Computed values

* NpNiBiO₆ in #163: r²SCAN+U E above hull 86 meV/atom, ρ_calc 8.10 g cm⁻³